Computed values

At the HSE06 level, a (0001) slab of rhombohedral DyZnPO [R-3m] (Zn termination above P, from the bulk band edges) (remark: 4f levels left out) shows a conduction band minimum below the vacuum level of 2.52 eV.
At the HSE06 level, a (100) slab of orthorhombic LaAsS<sub>3</sub> [Pna2<sub>1</sub>] (S termination above S, from the bulk band edges) shows a conduction band minimum below the vacuum level of 4.04 eV.
At the HSE06 level, a (01-12) slab of trigonal BaZn<sub>3</sub>(BO<sub>3</sub>)<sub>2</sub>F<sub>2</sub> [P-3] (ZnO<sub>2</sub>F termination above O, from the bulk band edges) shows a conduction band minimum below the vacuum level of 2.23 eV.
According to r²SCAN, the (0001) surface of Al2WO6 [P-31m] (ending in half a plane of Al over 3 O, from the bulk band edges) has a conduction band minimum below the vacuum level of 6.07 eV.
At the HSE06 level, a (001) slab of orthorhombic MgZnPtO<sub>4</sub> [Imma] (Pt<sub>2</sub>O<sub>4</sub> termination above Zn, from the bulk band edges) shows a conduction band minimum below the vacuum level of 4.07 eV.
At the HSE06 level, a (131) slab of monoclinic Ba<sub>5</sub>SrO<sub>6</sub> [C2/m] (Ba<sub>5</sub>SrO<sub>6</sub> termination above Ba<sub>5</sub>SrO<sub>6</sub>, from the bulk band edges) shows a conduction band minimum below the vacuum level of 0.52 eV.
At the HSE06 level, a (110) slab of tetragonal ordered SrZr<sub>0.5</sub>Ti<sub>0.5</sub>O<sub>3</sub> [I4/m] (O termination above ZrTiO<sub>2</sub>, from the bulk band edges) shows a conduction band minimum below the vacuum level of 2.63 eV.
According to r2SCAN+U, a (010) slab of triclinic iron(II) pyrophosphate [P-1] (2 O termination above Fe, from the bulk band edges) has a conduction band minimum below the vacuum level of 2.17 eV.
At the HSE06 level, a (110) slab of anti-bixbyite magnesium phosphide (Mg<sub>2</sub>P termination above Mg<sub>2</sub>P<sub>2</sub>, from the bulk band edges) shows a conduction band minimum below the vacuum level of 3.10 eV.
According to HSE06, a (001) slab of monoclinic copper chromium selenophosphate [C2] (3 Se termination above P, from the bulk band edges) has a conduction band minimum below the vacuum level of 4.24 eV.
Measurements on MoO3 (Pnma) find an electron affinity of 6.4 eV. At the HSE06 level, the (010) surface of MoO3 [Pc] (ending in O over half a plane of O and O, from the bulk band edges) shows a conduction band minimum below the vacuum level of 7.43 eV.
According to HSE06, a (001) slab of monoclinic CuTaO<sub>3</sub> [C2/m] (a half-occupied layer of Cu termination above O, from the bulk band edges) has a conduction band minimum below the vacuum level of 3.29 eV.
According to r²SCAN, a (100) slab of orthorhombic indium(I) tetrafluoroborate [Pnma] (F (out of BF) termination above B (out of BF) and 2 F, from the bulk band edges) has a conduction band minimum below the vacuum level of 3.10 eV.
At the r²SCAN level, a (010) slab of monoclinic sodium copper trifluoride [P2<sub>1</sub>/c] (F termination above F and Na, from the bulk band edges) shows a conduction band minimum below the vacuum level of 5.20 eV.
At the r²SCAN level, a (110) slab of monoclinic ordered CuInSe<sub>1.5</sub>S<sub>0.5</sub> [C2] (S termination above In, from the bulk band edges) shows a conduction band minimum below the vacuum level of 5.15 eV.
At the HSE06 level, a (10-1) slab of monoclinic WP<sub>3</sub>O<sub>9</sub> [Cc] (O termination above O, O and W, from the bulk band edges) shows a conduction band minimum below the vacuum level of 3.93 eV.